Simulation summary

| Compound | Space group | Theory | Hole effective mass m$_h$* harmonically averaged over directions [m₀] |
|---|---|---|---|
| Ga$_2$AlP$_2$As | P3m1, no. 156 | mBJ | 0.306 |